r2SCAN+D3(BJ) gives RbTaSBr₄ (space group C2) a lattice parameter a of 12.06 Å, a lattice parameter b of 5.215 Å and a lattice parameter c of 7.335 Å.
r²SCAN predicts that Ba substituting for Sr in SrRuIr2Ga4 (space group R-3m) (1 in 4) has a lattice parameter a of 4.219 Å, a lattice parameter c of 27.93 Å, an average distance from the impurity site to the 6 nearest atoms of 3.263 Å and a volumetric strain based on volume per atom of 1.531 %.
r²SCAN predicts that a cobalt atom occupying a copper lattice site in CuZrP₂ (space group P4/nmm) (1-in-8 replacement) has a lattice parameter a of 3.594 Å, a lattice parameter c of 9.250 Å, an average distance from the impurity site to the 8 nearest atoms of 2.439 Å and a volumetric strain based on volume per atom of -0.878 %.
r²SCAN gives a cadmium atom occupying a palladium lattice site in PdAu₇ (space group Fm3̄m) (1-in-4 replacement) a lattice parameter a of 8.215 Å, an average distance from the impurity site to the 12 nearest atoms of 2.931 Å and a volumetric strain based on volume per atom of 1.063 %.
r²SCAN predicts that a gallium atom occupying a platinum lattice site (next to 6 Pt, 3 Rh and 3 Ru) in Ru₃RhPt (space group P3m1) (x_Ga = 16.7%) has a lattice parameter a of 2.717 Å, a lattice parameter c of 21.71 Å, an average distance from the impurity site to the 12 nearest atoms of 2.726 Å and a volumetric strain based on volume per atom of -0.303 %.
r²SCAN predicts that a calcium atom occupying a strontium lattice site in SrPd₂InSi (space group P4/nmm) (x_Ca = 25%) has a lattice parameter a of 4.372 Å, a lattice parameter c of 10.65 Å, an average distance from the impurity site to the 17 nearest atoms of 3.380 Å and a volumetric strain based on volume per atom of -1.343 %.
r²SCAN gives CrRu₂Co (space group P4/mmm) (remark: doubtful) a lattice parameter a of 3.773 Å and a lattice parameter c of 3.593 Å.
r²SCAN predicts that a cadmium atom occupying a gallium lattice site in GaAl₅Sb₆ (space group R3) (1-in-4 replacement) has a lattice parameter a of 7.546 Å, a lattice parameter c of 21.57 Å, an average distance from the impurity site to the 4 nearest atoms of 2.780 Å and a volumetric strain based on volume per atom of 0.630 %.
r²SCAN gives Ni substituting for Cu in Y2AuCuSi2 (space group P-6m2) (1 in 4) a lattice parameter a of 4.181 Å, a lattice parameter c of 7.787 Å, an average distance from the impurity site to the 3 nearest atoms of 2.382 Å and a volumetric strain based on volume per atom of -0.657 %.
PBEsol gives CaZnO₂ (space group Pmmn) a lattice parameter a of 3.166 Å, a lattice parameter b of 4.639 Å, a lattice parameter c of 6.267 Å, a crystal density of 4.959 g/cm3, an average nearest-neighbor distance ⟨dNN⟩ of 2.164 Å and a mean O–neighbor distance (6 nearest neighbors) of 2.261 Å.
r²SCAN gives CoAgCu₂ (space group R3m) a lattice parameter a of 2.634 Å, a lattice parameter c of 25.92 Å, a crystal density of 9.400 g/cm3, an average nearest-neighbor distance ⟨dNN⟩ of 2.549 Å and a shortest nearest-neighbor distance of 2.514 Å.
r²SCAN gives a germanium atom occupying an antimony lattice site in Ga₆As₅Sb (space group P3m1) (1-in-4 replacement) a lattice parameter a of 4.026 Å, a lattice parameter c of 20.05 Å, an average distance from the impurity site to the 4 nearest atoms of 2.422 Å and a volumetric strain based on volume per atom of -1.273 %.
HSE06 predicts that silver indium selenide (space group Fdd2) has a lattice parameter a of 8.718 Å, a lattice parameter b of 8.714 Å, a lattice parameter c of 11.90 Å, a crystal density of 5.593 g/cm3, an average nearest-neighbor distance ⟨dNN⟩ of 2.621 Å and a mean In–neighbor distance (4 nearest neighbors) of 2.604 Å. In experiments on AgInSe2 (chalcopyrite, I-42d), the density is 5.81 g/cm³ (X-ray).
r²SCAN gives Sc₃Cu₄Si₂ (space group P6̄2m) a lattice parameter a of 6.385 Å and a lattice parameter c of 3.925 Å.
r²SCAN predicts that F substituting for O in BaRuO3 (space group P63mc) (8.33% F) (remark: doubtful: the cells may differ in a second way, such as a distortion that only some of them made, so their differences needn't come from the stated change) has a lattice parameter a of 5.753 Å, a lattice parameter c of 5.111 Å and a volumetric strain based on volume per atom of -0.003 %.
r²SCAN gives K₃NaCu₂As₂ (space group Pm) a lattice parameter a of 6.054 Å, a lattice parameter b of 5.628 Å and a lattice parameter c of 6.355 Å.